gaseous CoCl(tmeda), name: chloro(tetramethylethylenediamine)cobalt by G0W0@ωB97X-D3(BJ)//ωB97X-D3(BJ) (remark: not checked against measurements) -> BE of occupied level 31 (levels counted from the highest, degeneracies grouped) 21.7 eV, BE of occupied level 32 (levels counted from the highest, degeneracies grouped) 22.4 eV, BE of occupied level 33 (levels counted from the highest, degeneracies grouped) 23.3 eV, BE of occupied level 34 (levels counted from the highest, degeneracies grouped) 23.8 eV, BE of occupied level 35 (levels counted from the highest, degeneracies grouped) 24.9 eV, BE of occupied level 36 (levels counted from the highest, degeneracies grouped) 29.1 eV